Computed values

| Formula | Space group | Case | Theory | Remark | Result |
|---|---|---|---|---|---|
| wurtzite GaN | - | (F$_{N}$–As$_{N}$) defect complex, charge +2 | r2SCAN meta-GGA | - | q$_{Bader}$(Ga) for one atom 1.6 Å from the defect center 1.38 e; q$_{Bader}$(Ga) for one atom 2.4 Å from the defect center 1.45 e; q$_{Bader}$(Ga) for one atom 2.6 Å from the defect center 1.62 e; q$_{Bader}$(Ga) for one atom 2.7 Å from the defect center 1.62 e; avg. Bader charge (2 Ga sites, 3.5 Å from defect center) 1.43 e; avg. Bader charge (2 N sites, 3.5 Å from defect center) -1.60 e |
| beta-Ga2O3 | C2/m | interstitial H next to interstitial O, charge +1, on the O site with 3 Ga at 1.84 to 1.94 Å | r2SCAN meta-GGA | - | q$_{Bader}$(Ga) for one atom 2.6 Å from the defect center 1.92 e; q$_{Bader}$(O) for one atom 2.6 Å from the defect center -1.30 e; q$_{Bader}$(O) for one atom 2.8 Å from the defect center -1.31 e; Ga QTAIM charge (single atom, 2.9 Å from the defect centre, lower-valued of 2 site types there) 1.91 e; Bader charge of one Ga atom 2.9 Å from the defect center (higher value of the 2 types at that distance) 2.00 e; q$_{Bader}$(O) for one atom 3.3 Å from the defect center -1.31 e |
| bare amorphous InGaZnO4 | - | surface Ga atom (bonded to 3 O; 2.5 Å below the adsorbate-free surface's top heavy atom) beside reacted Si2H6 (split into H3OSi (with O from the slab, with no bond to the surface) and SiH3 (on O)), coverage 0.86 per nm² | r2SCAN on r2SCAN+rVV10 geometries | one small patch, and a learned potential made the glass; other products may be lower | net Bader charge of the gallium atom in the ground state 1.35 e; net Bader charge of the core-ionized gallium atom, core-hole charge included 1.54 e |
| zinc-blende GaAs | F-43m | O on As's site next to Si on As's site, charge 0, atom: Ga with 1 Si at 2.34 Å and 2 As at 2.41 to 2.42 Å, 2.3 Å from the defect | r2SCAN meta-GGA | - | net Bader charge on Ga in the ground state 0.41 e; defect-induced change in the Bader charge on gallium -0.26 e |